First-principles data

revTPSS gives Al3As3B2P2 (space group Imm2) a hole mass (harmonic mean over directions) of 0.285 m_e.

DFT-PBEsol predicts that hcp Zn (space group P6_3/mmc) has a bulk modulus of 86 GPa. Measurements on it find a bulk modulus of 58.84 GPa (298 K).